## F$_{6}$NNbO$_{2}$ in C2/m, monoclinic
SevenNet-l3i5+D3(BJ) (machine-learned potential) results
remark: doubtful: it relaxed to a cell whose proportions differ from the given one's by over 8%
shear modulus (Hill average): 4.99 GPa
Young's modulus (Hill average): 12.30 GPa
Poisson's ratio (Hill average): 0.231

## BaLuTe2H in P4/mmm
PET-MAD-S 1.6 (machine-learned potential) results
shear modulus (Hill average): 28.57 GPa
Young's modulus (Hill average): 69.66 GPa
elastic constant C11: 104.5 GPa
elastic constant C12: 23.84 GPa
elastic constant C13: 9.38 GPa
elastic constant C33: 82.84 GPa

## TiSnSe4O12 in P-1
MACE-MPA-0 (machine-learned potential) results
shear modulus (Hill average): 18.57 GPa
Young's modulus (Hill average): 47.61 GPa
Poisson's ratio (Hill average): 0.282
longitudinal speed of sound in a polycrystal: 3.916 km/s
transverse speed of sound in a polycrystal: 2.159 km/s
elastic Debye temperature: 286.6 K

## O$_{3}$Sc$_{2}$Y in P$\bar{3}$m1, trigonal
MACE-MPA-0 (machine-learned potential) results
shear modulus (Hill average): 88.43 GPa
Young's modulus (Hill average): 227.5 GPa
elastic constant C11: 325.5 GPa
elastic constant C12: 125.0 GPa
elastic constant C13: 120.8 GPa
elastic constant C33: 233.9 GPa

## BrI$_{6}$K in C2/m, monoclinic
SevenNet-l3i5+D3(BJ) (machine-learned potential) results
shear modulus (Hill average): 3.93 GPa
Young's modulus (Hill average): 10.65 GPa
Poisson's ratio (Hill average): 0.355
longitudinal speed of sound in a polycrystal: 2.061 km/s
transverse speed of sound in a polycrystal: 0.977 km/s
elastic Debye temperature: 92.45 K

## ordered Ta$_{0.6}$Nb$_{0.4}$C in Immm, orthorhombic
PET-OMat-S (machine-learned potential) results
shear modulus (Hill average): 171.8 GPa
Young's modulus (Hill average): 433.8 GPa
Poisson's ratio (Hill average): 0.262
longitudinal speed of sound in a polycrystal: 6.787 km/s
transverse speed of sound in a polycrystal: 3.852 km/s
elastic Debye temperature: 568.0 K

## SrPb3Po4 in Pm-3m
r²SCAN results
shear modulus (Hill average): 22.23 GPa
Young's modulus (Hill average): 55.56 GPa
elastic constant C11: 99.89 GPa
elastic constant C12: 5.56 GPa
elastic constant C44: 12.72 GPa

## GaRu$_{4}$Sc$_{2}$Tl in P4/mmm, tetragonal
PET-MAD-S 1.6 (machine-learned potential) results
shear modulus (Hill average): 62.23 GPa
Young's modulus (Hill average): 166.1 GPa
elastic constant C11: 246.1 GPa
elastic constant C12: 122.0 GPa
elastic constant C13: 128.5 GPa
elastic constant C33: 254.3 GPa

## HfZr3Si2Ge2 in Pm
PET-MAD-S 1.6 (machine-learned potential) results
shear modulus (Hill average): 75.03 GPa
Young's modulus (Hill average): 186.8 GPa
Poisson's ratio (Hill average): 0.245
longitudinal speed of sound in a polycrystal: 5.443 km/s
transverse speed of sound in a polycrystal: 3.164 km/s
elastic Debye temperature: 398.1 K

## ScVIr6 in P4/mmm
PET-OMat-S (machine-learned potential) results
shear modulus (Hill average): 154.0 GPa
Young's modulus (Hill average): 386.7 GPa
elastic constant C11: 467.0 GPa
elastic constant C12: 108.8 GPa
elastic constant C13: 204.6 GPa
elastic constant C33: 406.6 GPa

## ordered Cs$_{1.5}$K$_{0.5}$PdH$_{2}$ in Amm2, orthorhombic, at the lattice parameters of Cs$_{3}$RbPd$_{2}$H$_{4}$
PBEsol results
shear modulus (Hill average): 4.42 GPa
Young's modulus (Hill average): 11.96 GPa
Poisson's ratio (Hill average): 0.353
longitudinal speed of sound in a polycrystal: 2.112 km/s
transverse speed of sound in a polycrystal: 1.007 km/s

## SnO$_{2}$ (tin(IV) oxide) in I$\bar{4}$2d, tetragonal
PBEsol results
shear modulus (Hill average): 5.14 GPa
Young's modulus (Hill average): 13.55 GPa
elastic constant C11: 33.76 GPa
elastic constant C12: 1.64 GPa
elastic constant C13: 10.02 GPa
experimental value: SnO2 (P42/mnm): shear modulus = 101.7 GPa, Young's modulus = 233 GPa